Calculated properties

We ran PBE0 on Ag substituting for Sc in wolframite-type ScTaO4 in P2/c (25% Ag) and found that its theoretical widest gap near the Fermi level is 3.007 eV, its theoretical gap between filled and empty levels is 2.392 eV, its net spin moment of the cell is 2 μB and its largest spin moment on one atom is 0.890 μB.
When Al6AsSb5 in C2, no. 5 is calculated with DFT-HSE06, the formation energy is -0.33 eV/atom.
We ran HISS on Ni-site Ag (AgNi) (next to 9 Ni and 3 Si) in Ni5Si in P-62m, no. 189 (1/30 substitution) and found that its density of states within about 0.4 eV of the Fermi level is 0.600 states/eV per atom.
We ran MACE-MPA-0 (machine-learned potential) on NiAg6Zn in P4/mmm, no. 123 and found that its volume is 16.7 Å³/atom.
When Zn-site Cu (CuZn) in stannite Ag2ZnSnTe4 (1/4 substitution) is calculated with DFT-r2SCAN, the lattice constant a is 6.236 Å, the lattice constant c is 13.09 Å, the mean distance from the doped site to its 4 nearest neighbours is 2.583 Å and the change in volume per atom is -1.110 %.
We ran DFT-PBEsol on I-site S (SI) (2-fold site) in a sheet of PdTeI2 (S doping level: 25%) (remark: doubtful) and found that its work function is 5.84 eV.
We ran r2SCAN+SOC on CaRuCuSi2 in I-4m2, no. 119 and found that its volume is 16.3 Å³/atom.
When Sc3Ni3LiZn2Al3 in Imm2, no. 44 is calculated with PET-OMat-S (machine-learned potential), the formation energy is -0.48 eV/atom.
When Fe substituting for Mo in TiNbMo2 in P4/mmm (1 in 16) is calculated with AM05 (remark: doubtful: it includes the strain energy of another functional's geometry), the substitution energy is -0.24 eV.
We ran DFT-HSE06 on HfPtNiIn in F-43m, no. 216 and found that its theoretical band gap is 0.00 eV.
When HfMn6Ge6 in P6/mmm, no. 191 is calculated with DFT-PBEsol, the density of states within about 0.4 eV of the Fermi level is 0.587 states/eV per atom, the spin polarisation near the Fermi level is 6.72 % and the largest spin moment on one atom is 1.962 μB.
When a (100)-oriented BaZn2AlSn surface in I4mm, no. 107 (6.9 Å slab) is calculated with HSE12+SOC, the density of states within about 0.2 eV of the Fermi level is 0.327 states/eV per atom.
When a (010)-oriented AgTl2CrCl6 surface in C2/m, no. 12 (13.8 Å slab) is calculated with mBEEF, the electron affinity is 5.32 eV.
We ran r2SCAN+D3(BJ) on CaCu3Sn4O12 in Im-3 and found that its largest spin moment on one atom is 0.676 μB.
When Mg-site Zr (ZrMg) in ilmenite-type magnesium metasilicate (1/8 substitution) is calculated with DFT-r2SCAN, the substitution energy is 4.38 eV.
When Si-site P (PSi) (site 1 of 4) in Ge2Si in Pmm2, no. 25 (1/16 substitution) is calculated with r2SCAN+rVV10 (remark: doubtful), the substitution energy is 0.54 eV.